{"compound": "a shorted capacitor of tetragonal (P4mm) BaTiO3 (001) between Pt(001) electrodes", "system": "17 cation planes thick, ending in BaO, fcc Pt strained to fit the film, abrupt single-domain model, with Pb in place of all the outermost cations at its top interface, at the bottom electrode", "method": "TASK on r²SCAN+rVV10 geometries", "remark": "the same calculation in r2SCAN+rVV10 missed its lab check; includes any change in the interface's bonding", "electron barrier change ΔΦ_n upon polarization switching (away from the electrode minus toward it) [eV]": -0.54}
{"compound": "a shorted capacitor of polar (Pca21) Hf0.5Zr0.5O2 (001) between Ti-ended TiN(111) electrodes", "system": "8 cation planes thick, ordered alloy, rock-salt TiN strained to fit the film, abrupt single-domain model, polarization counted from cubic fluorite, with Ru in place of the metal of the electrode's first plane at its top interface, at the top electrode", "method": "LDA on r²SCAN+rVV10 geometries", "remark": "the same calculation in r2SCAN+rVV10 missed its lab check; includes any change in the interface's bonding", "electron barrier change ΔΦ_n upon polarization switching (away from the electrode minus toward it) [eV]": -1.23}
{"compound": "a shorted capacitor of wurtzite Zn0.67Mg0.33O (0001) between Ru(0001) electrodes", "system": "8 cation planes thick, ordered alloy with zigzag chains of the rarer cation, hcp Ru strained to fit the film, abrupt single-domain model", "method": "r²SCAN+rVV10", "remark": "this method missed its lab check; a band edge is near the Fermi level in r2SCAN+rVV10, so carriers may spill into the film; includes any change in the interface's bonding", "electron barrier change ΔΦ_n upon polarization switching (away from the electrode minus toward it) [eV]": -1.06, "effective screening length λ [Å]": -0.053}
{"compound": "a shorted capacitor of polar (Pca21) HfO2 (001) between CoAl(110) electrodes", "system": "8 cation planes thick, CsCl-type CoAl strained to fit the film, abrupt single-domain model, polarization counted from cubic fluorite", "method": "PBEsol on r²SCAN+rVV10 geometries", "remark": "the same calculation in r2SCAN+rVV10 missed its lab check; the electrode is strained by up to 7.3%; includes any change in the interface's bonding", "electron barrier change ΔΦ_n upon polarization switching (away from the electrode minus toward it) [eV]": -1.15}
{"compound": "a shorted capacitor of wurtzite Al0.86B0.14N (0001) between W-ended WN(0001) electrodes", "system": "8 cation planes thick, ordered alloy with zigzag chains of the rarer cation, NiAs-type WN strained to fit the film, single domain", "method": "TASK on r²SCAN+rVV10 geometries", "remark": "the same calculation in r2SCAN+rVV10 missed its lab check; the electrode is strained by up to 5.5%; an interface reacted; includes any change in the interface's bonding", "electron barrier change ΔΦ_n upon polarization switching (away from the electrode minus toward it) [eV]": -0.29}
{"compound": "zero-bias MIM junction of FE HfO2(001) (Pca2_1) with W(110) on both sides", "system": "8 cation planes thick, bcc W strained to fit the film, abrupt single-domain model, polarization counted from cubic fluorite, with 1/2 H added for each outermost cation at its top interface, at the bottom electrode", "method": "PBEsol with a finer k-mesh on r²SCAN+rVV10 geometries", "remark": "the same calculation in r2SCAN+rVV10 missed its lab check; includes any change in the interface's bonding", "electron barrier change ΔΦ_n upon polarization switching (away from the electrode minus toward it) [eV]": -0.42}
{"compound": "wurtzite-phase Al0.67Sc0.33N(0001) layer between two molybdenum (110) contacts held at the same potential", "system": "8 cation planes thick, ordered alloy with zigzag chains of the rarer cation, bcc Mo strained to fit the film, abrupt single-domain model, with Al in place of all the outermost cations at its top interface, at the top electrode", "method": "r²SCAN+rVV10", "remark": "this method missed its lab check; includes any change in the interface's bonding", "electron barrier change ΔΦ_n upon polarization switching (away from the electrode minus toward it) [eV]": -0.37, "effective screening length λ [Å]": -0.015}
{"compound": "short-circuited Pd/PbZr0.5Ti0.5O3/Pd heterostructure (tetragonal P4mm film, all layers (001)-oriented)", "system": "16 cation planes thick, ending in (Zr,Ti)O2 below and PbO above, ordered alloy, fcc Pd strained to fit the film, single domain, at the top electrode", "method": "spin-polarized r²SCAN+rVV10 on geometries relaxed without spin", "remark": "the same calculation in r2SCAN+rVV10 missed its lab check; sensitive to the k-mesh; sensitive to spin; an interface reacted; includes any change in the interface's bonding", "electron barrier change ΔΦ_n upon polarization switching (away from the electrode minus toward it) [eV]": -0.27}
{"compound": "wurtzite-type Al0.67Sc0.33N(0001) capacitor with Ti-terminated TiN(111) electrodes at zero bias", "system": "8 cation planes thick, ordered alloy with zigzag chains of the rarer cation, rock-salt TiN strained to fit the film, single domain, with 1/3 F added for each outermost cation at its top interface, at the bottom electrode", "method": "r²SCAN+rVV10", "remark": "this method missed its lab check; the electrode is strained by up to 5.6%; an interface reacted; a band edge is near the Fermi level in r2SCAN+rVV10, so carriers may spill into the film; includes any change in the interface's bonding", "electron barrier change ΔΦ_n upon polarization switching (away from the electrode minus toward it) [eV]": -1.21, "effective screening length λ [Å]": -0.047}
{"compound": "zero-bias MIM junction of FE Hf0.5Zr0.5O2(001) (Pca2_1) with W(110) on both sides", "system": "8 cation planes thick, ordered alloy, bcc W strained to fit the film, abrupt single-domain model, polarization counted from cubic fluorite, with 1/2 H added for each outermost cation at its top interface, at the top electrode", "method": "TASK on r²SCAN+rVV10 geometries", "remark": "the same calculation in r2SCAN+rVV10 missed its lab check; includes any change in the interface's bonding", "electron barrier change ΔΦ_n upon polarization switching (away from the electrode minus toward it) [eV]": -0.10}
{"compound": "a shorted capacitor of polar (Pca21) Hf0.5Zr0.5O2 (111) between Ru(0001) electrodes", "system": "6 cation planes thick, ordered alloy, hcp Ru strained to fit the film, abrupt single-domain model, polarization counted from cubic fluorite, with Sc in place of all the outermost cations and 1/2 O removed for each outermost cation at its top interface, at the bottom electrode", "method": "r²SCAN+rVV10", "remark": "this method missed its lab check; includes any change in the interface's bonding", "electron barrier change ΔΦ_n upon polarization switching (away from the electrode minus toward it) [eV]": -0.18, "effective screening length λ [Å]": -0.025}
{"compound": "wurtzite-type Al0.75Y0.25N(0001) capacitor with Hf-terminated HfN(111) electrodes at zero bias", "system": "single-domain film of 8 cation layers, zigzag-chain ordering of the minority cation, abrupt interfaces, rocksalt HfN coherently strained to the film", "method": "LDA on r²SCAN+rVV10 geometries", "remark": "the same calculation in r2SCAN+rVV10 missed its lab check; includes any change in the interface's bonding", "electron barrier change ΔΦ_n upon polarization switching (away from the electrode minus toward it) [eV]": -0.48}
{"compound": "zero-bias MIM junction of FE Hf0.5Zr0.5O2(001) (Pca2_1) with Mo(110) on both sides", "system": "8 cation planes thick, ordered alloy, bcc Mo strained to fit the film, abrupt single-domain model, polarization counted from cubic fluorite, with 1/6 O removed for each outermost cation at its top interface, at the bottom electrode", "method": "TASK on r²SCAN+rVV10 geometries", "remark": "the same calculation in r2SCAN+rVV10 missed its lab check; includes any change in the interface's bonding", "electron barrier change ΔΦ_n upon polarization switching (away from the electrode minus toward it) [eV]": 0.07}
{"compound": "Ru(0001)/w-AlN(0001)/Ru(0001) junction in short circuit", "system": "8 cation planes thick, hcp Ru strained to fit the film, abrupt single-domain model, with 1/3 H added for each outermost cation at its top interface, at the bottom electrode", "method": "RPBE on r²SCAN+rVV10 geometries", "remark": "the same calculation in r2SCAN+rVV10 missed its lab check; sensitive to the k-mesh; includes any change in the interface's bonding", "electron barrier change ΔΦ_n upon polarization switching (away from the electrode minus toward it) [eV]": -0.23}
{"compound": "wurtzite-phase Al0.67Sc0.33N(0001) layer between two gold (001) contacts held at the same potential", "system": "single-domain film of 8 cation layers, minority cations ordered in zigzag chains, sharp interfaces, fcc Au electrodes strained to the film lattice", "method": "PBEsol with a finer k-mesh on r²SCAN+rVV10 geometries", "remark": "the same calculation in r2SCAN+rVV10 missed its lab check; includes any change in the interface's bonding", "electron barrier change ΔΦ_n upon polarization switching (away from the electrode minus toward it) [eV]": 0.55}
{"compound": "a shorted capacitor of polar (Pca21) HfO2 (001) between Ru(0001) electrodes", "system": "8 cation planes thick, hcp Ru strained to fit the film, abrupt single-domain model, polarization counted from cubic fluorite", "method": "PBEsol on r²SCAN+rVV10 geometries", "remark": "the same calculation in r2SCAN+rVV10 missed its lab check; the electrode is strained by up to 6.4%; includes any change in the interface's bonding", "electron barrier change ΔΦ_n upon polarization switching (away from the electrode minus toward it) [eV]": -0.46}
{"compound": "polar o-phase (Pca21) Hf0.5Zr0.5O2 (111) layer between two grounded Pt (111) contacts", "system": "6 cation planes thick, ordered alloy, fcc Pt strained to fit the film, abrupt single-domain model, polarization counted from cubic fluorite, with 1 O added for each outermost cation at its top interface, at the bottom electrode", "method": "PBEsol with a finer k-mesh on r²SCAN+rVV10 geometries", "remark": "the same calculation in r2SCAN+rVV10 missed its lab check; an electrode reconstructed; includes any change in the interface's bonding", "electron barrier change ΔΦ_n upon polarization switching (away from the electrode minus toward it) [eV]": 0.17}
{"compound": "shorted FeCAP made of (001)-oriented Pca21 Hf0.5Zr0.5O2 and (100)-oriented, oxygen-terminated RuO2 electrodes", "system": "8 cation planes thick, ordered alloy, rutile RuO2 strained to fit the film, abrupt single-domain model, polarization counted from cubic fluorite, with 1/2 O added for each outermost cation at its top interface, at the top electrode", "method": "r²SCAN+rVV10", "remark": "this method missed its lab check; sensitive to spin; includes any change in the interface's bonding", "electron barrier change ΔΦ_n upon polarization switching (away from the electrode minus toward it) [eV]": 0.04, "effective screening length λ [Å]": 0.004}
{"compound": "Pca2_1 Hf0.5Zr0.5O2(001) ferroelectric capacitor with Si-terminated CoSi2(001) electrodes under short-circuit boundary conditions", "system": "12-cation-layer single-domain film, chemically ordered alloy, fluorite-type CoSi2 electrodes strained to match it, atomically abrupt interfaces, cubic fluorite as the polarization reference", "method": "PBEsol on r²SCAN+rVV10 geometries", "remark": "the same calculation in r2SCAN+rVV10 missed its lab check; the electrode is strained by up to 5.1%; includes any change in the interface's bonding", "electron barrier change ΔΦ_n upon polarization switching (away from the electrode minus toward it) [eV]": -0.03}
{"compound": "shorted FeCAP made of (001)-oriented Pca21 Hf0.5Zr0.5O2 and (111)-oriented, tantalum-terminated TaN electrodes", "system": "8 cation planes thick, ordered alloy, rock-salt TaN strained to fit the film, abrupt single-domain model, polarization counted from cubic fluorite, with 1/2 F added for each outermost cation at its top interface, at the bottom electrode", "method": "LDA on r²SCAN+rVV10 geometries", "remark": "the same calculation in r2SCAN+rVV10 missed its lab check; an electrode reconstructed; includes any change in the interface's bonding", "electron barrier change ΔΦ_n upon polarization switching (away from the electrode minus toward it) [eV]": -0.72}